Within DFT-PBEsol, a neutral Ca antisite on the Sn site in Ca3SnSe4 (Pmmm) (32-atom cell) is found to have a calculated largest energy gap near the Fermi level of 1.244 eV and a calculated E_gap (HOMO-LUMO) of 1.244 eV.

Within hybrid DFT (HSE06), Cs2HgTeS (Pmc21) (remark: doubtful: it includes the strain energy of another functional's geometry) is found to have a ΔH_mix relative to Cs2HgS2 (Pbam) and Cs2HgTe2 (Pbam) of 13.62 meV/atom.

A (010)-cut slab of GaAl2P3 (about 12 Å thick ({110} on the underlying cubic axes), with N for the outermost P) was studied in HSE06@PBE, where its calculated E_g^dir equals 1.498 eV.

Within DFT-PBE, a (010)-oriented surface of monoclinic hafnia (5.2 Å film) is found to have an average nearest-neighbor distance ⟨d_NN⟩ of 1.973 angstrom, a film thickness t from the outermost nuclear positions of 4.134 angstrom and a minimum interatomic distance of 1.926 angstrom.

Within PET-OMat-S (machine-learned potential), a neutral Li-site vacancy in NaLiNb2O6 (R3) (40-atom cell, from the pure elements) is found to have a ΔE_f of 3.88 eV.

Within DFT (LDA), a (001)-oriented surface of TiNbN2 (I4_1/amd) (8.7 Å film) is found to have an electron work function of 3.24 eV.

Within DFT-PBE, Hf4C3N (Pm-3m) (remark: doubtful) is found to have a ΔH_mix relative to HfC (Fm-3m) and HfN (Fm-3m) of -57.11 meV/atom.

Mo3SSe4Te (Cm) was studied in PBE+D3(BJ), where its unit cell dimension a equals 12.93 angstrom, its cell length b equals 3.295 angstrom, its c-axis lattice parameter equals 9.955 angstrom, its crystal density equals 7.035 g/cm3, its average nearest-neighbor distance ⟨d_NN⟩ equals 2.502 angstrom and its conventional-cell β equals 121.8 deg.